B1 MgO, Sc-for-Mg substitution neighboring the O vacancy, charge 0, spin 1/2, about C2v symmetry, nucleus: O with 5 Mg at 2.07 to 2.11 Å and 1 Sc at 2.25 Å, 2.25 Å from the atom with the most spin by r²SCAN on HSE06 geometries → quadrupole coupling eQVzz/h of ¹⁷O -0.33 MHz, net spin on the atom (in its Voronoi cell) 0.018 electrons
non-crystalline Ga-Zn oxide of metal composition Ga:Zn = 1:2, Zn atom (bonded to 4 O at 1.94 to 2.12 Å), sample 3, generated by quenching, no defect introduced by r²SCAN with semicore states (remark: such values missed their lab check; a learned potential made the glass) → quadrupole coupling C_Q of ⁶⁷Zn 13.7 MHz
gas-phase formation of ScH₃ and BH₂Br from ScH₂Br and BH₃ via ligand exchange by PBE0-D3(BJ)//ωB97X-D3(BJ) (remark: not checked against measurements) → reaction enthalpy at 298 K 140.4 kJ/mol
amorphous Ga₂O₃, Ga atom (with a share of the trapped electrons; neighbours O at 1.87, 1.89 and 1.92 Å; nearest metal Ga at 2.46 Å; 1.53 Å from the defect) at an O vacancy (charge 0; the missing O was bonded to 3 Ga; nearest metals Ga at 1.4 Å, Ga at 1.5 Å, Ga at 2.8 Å, Ga at 3.2 Å and Ga at 3.3 Å) by LAK on r²SCAN geometries (remark: such values missed their lab check; a learned potential made the glass) → quadrupole coupling C_Q of ⁷¹Ga 16.5 MHz, field-gradient asymmetry η 0.76
a-Y₂O₃, one H2 molecule by rev-vdW-DF2 on r²SCAN+rVV10 geometries (remark: not checked against measurements; a learned potential made the glass; for the intact gas, which may also react with the glass; in some cells counted from a lower form of the glass, or a lower path may be missing) → barrier to permeation (highest point of the easiest path through the glass, relative to the free gas, median over 5 cells) 1.59 eV, barrier to diffusion (highest point of the easiest path through the glass, relative to the lowest site, median over 5 cells) 1.45 eV
Ti₂N [#136], vacancy-mediated Zr diffusion, substitutional on the Ti site, paired with V_Ti by PBEsol on r²SCAN geometries (remark: not checked against measurements; activation energies built on it missed their lab check) → migration barrier (along [001]) 2.39 eV, upper bound on the migration barrier (in all three dimensions) 2.43 eV, top of the highest hop in which the guest moves (above the lowest guest-vacancy pair) 2.01 eV
gas-phase Pt(CH₃)₂(CO)·N₂O reactant complex for oxygen transfer giving PtO(CH₃)₂(CO) + N₂, multiplicity = 1 by ωB97X-D3(BJ) → N-O distance (bond that the reaction breaks) 1.19 Å, N-O Mayer bond order (bond that the reaction breaks) 1.52, Pt-O distance (bond that the reaction forms) 2.40 Å, Pt-O Mayer bond order (bond that the reaction forms) 0.11
AlH(CH₃)₂(ads) → Al(CH₃)₂(ads) + H(ads) on Al-terminated RuAl(100) at an EtCp precoverage of 2.5 nm⁻², cell cross-section 1.61 nm^2 by r²SCAN+rVV10//rev-vdW-DF2 (remark: this method puts whole depositions too far uphill; the layer rearranges into a higher form than its reference, and a lower one may exist; an adsorbed state may be short-lived; the search may have missed a lower arrangement of the layer) → reaction energy (each species adsorbed separately) 1.35 eV
amorphous SiO₂ with 4.1 OH groups per square nanometer, reaction O-H* + O-SiI3* → (O)2SiI2* + HI (later ligand exchange; following O-H* + SiI4 → O-SiI3* + HI; the grafted Si is bonded to one O of the surface), periodic surface cell, 1.45 nm² by r²SCAN+rVV10 (remark: one patch of a glass that a learned potential made) → length of the new Si-O bond in the product 1.65 Å
fluorine incorporated in place of oxygen in an amorphous oxide of In, Ga and Zn in the atomic ratio 1:3:2, EF at CBM, vs. ½F₂ and ½O₂, original O-site coordination: 1 Ga (1.89 Å) + 3 Zn (1.99, 1.99, 2.00 Å) by HSE06 (relaxed in HSE06) (remark: a learned potential made the glass; not checked against measurements; one site in one model) → formation energy (charge +1) -0.66 eV
an Al vacancy with added 3 H near the interface of amorphous Al2O3 on amorphous InGaZnO4, 1.8 Å into the amorphous Al2O3 from interface 1 by r²SCAN (remark: one site in one model; not checked against measurements) → binding energy (positive if bound) relative to 3 free H atoms (charge 0 before and after) 15.38 eV, binding energy (positive if bound) relative to 3 free H atoms (Fermi level at the VBM of amorphous InGaZnO4) 15.38 eV
β-Si₃N₄(0001) surface terminated with 6.0 NH₂ and 6.0 NH per nm², band of the bend of NH bonded to Hf and Si (one mode per cell) at the reacting site after the step N-Hf(NH2)(NEtMe)2* + NH3 → N-Hf(NH2)2(NEtMe)* + HNEtMe (earlier: Hf(NEtMe)4 binds at N-H and loses NEtMe as HNEtMe, then NH3 replaces the grafted group's NEtMe with NH2, releasing HNEtMe), supercell cross-section 1.5 nm² by r²SCAN+rVV10 (remark: the product may have lower forms) → share of the named motion in the band 73 %